DFT (PBEsol) gives the Nb3Te4(0001) surface (space group P6_3/m, No. 176) (3.6 Å thick) an E_surf of 0.61 J/m^2.
PET-MAD-S 1.6 (machine-learned potential) gives the (110) surface of YHg (space group Pm-3m) (10.4 Å film) an E_surf of 1.07 J/m^2.
RPBE gives the (101) surface of PtS (space group P42/mmc) (9.2 Å film) (remark: doubtful: it includes the strain energy of another functional's geometry) an E_surf of 0.63 J/m^2.
PET-MAD-S 1.6 (machine-learned potential) predicts that the (0 1 0) facet of thenardite (Na2SO4) (space group Fddd, No. 70) (12.2 Å thick) has an E_surf of 0.49 J/m^2.
PBE+D3(BJ) predicts that the KCaCO3F(11-20) surface (space group P-6m2, No. 187) (10.2 Å thick) has an E_surf of 0.68 J/m^2.
DFT (PBEsol) gives the TlTaS3(0 1 0) surface (space group Pnma, No. 62) (7.1 Å thick) (remark: doubtful: it includes the strain energy of another functional's geometry) an E_surf of 0.30 J/m^2.
DFT (PBEsol) predicts that the WSiC2(11-20) surface (space group R3m, No. 160) (6.2 Å thick) has an E_surf of 2.21 J/m^2.
vdW-DF2 predicts that the CuCrS2(11-20) surface (space group R3m, No. 160) (5.2 Å thick) (remark: doubtful: it includes the strain energy of another functional's geometry) has an E_surf of 0.68 J/m^2.
DFT (LDA) gives the (010) surface of ZrTiSi2 (space group Pmc21) (15.5 Å film) (remark: doubtful: it includes the strain energy of another functional's geometry) an E_surf of 2.66 J/m^2.
PET-MAD-S 1.6 (machine-learned potential) predicts that the hexagonal NbSi2(0001) surface (10.9 Å thick) has an E_surf of 2.25 J/m^2.
DFT (PBEsol) gives the δ-Ni2Si(1 0 0) surface (7.4 Å thick) an E_surf of 2.14 J/m^2.
DFT (r2SCAN) predicts that the Ge2BiSbTe5(0 1 0) surface (space group Cm, No. 8) (6.2 Å thick) (remark: doubtful: it includes the strain energy of another functional's geometry) has an E_surf of 0.11 J/m^2.
DFT (PBEsol) gives the ordered Ge2.5Si1.5C(11-20) surface (space group R3m, No. 160) (5.4 Å thick) an E_surf of 0.74 J/m^2.
WC predicts that the (010) surface of TaNbWC3 (space group Imm2) (4.4 Å film) (remark: doubtful: it includes the strain energy of another functional's geometry) has an E_surf of 1.80 J/m^2.
DFT (PBE) predicts that the (110) surface of YCu (space group Pm-3m) (12.3 Å film) has an E_surf of 1.06 J/m^2.
vdW-DF2 gives the monoclinic Ga2O3(1 0 0) surface (17.9 Å thick) (remark: doubtful: it includes the strain energy of another functional's geometry) an E_surf of 0.48 J/m^2.
DFT (PBEsol) predicts that the ordered Ga0.75Al0.25P0.25As0.75(0 1 0) surface (space group Cm, No. 8) (6.0 Å thick) has an E_surf of 0.80 J/m^2.
r2SCAN+SOC predicts that the (100) surface of ZrTiN (space group Cmmm) (10.4 Å film) (remark: doubtful: it includes the strain energy of another functional's geometry) has an E_surf of 2.09 J/m^2.
PET-OMat-S (machine-learned potential) gives the AgInTe2(11-20) surface (space group R3m, No. 160) (9.3 Å thick) an E_surf of 0.16 J/m^2.
DFT (LDA) predicts that the IrPtGeSi(0 1 0) surface (space group Pmn2_1, No. 31) (11.0 Å thick) (remark: doubtful: it includes the strain energy of another functional's geometry) has an E_surf of 2.43 J/m^2.
DFT (PBEsol) gives the (110) surface of L10 PdAu (space group P4/mmm) (10.0 Å film) an E_surf of 1.61 J/m^2.
DFT (PBEsol) gives the KNi2Se2(1 0 0) surface (space group I4/mmm, No. 139) (7.7 Å thick) an E_surf of 0.43 J/m^2.
DFT (PBE) predicts that the (010) surface of Zn6SSe5 (space group Cm) (12.1 Å film) has an E_surf of 0.31 J/m^2.
DFT (r2SCAN) predicts that the (001) surface of FeNi2 (space group P2/m) (18.1 Å film) (remark: doubtful: it includes the strain energy of another functional's geometry) has an E_surf of 2.29 J/m^2.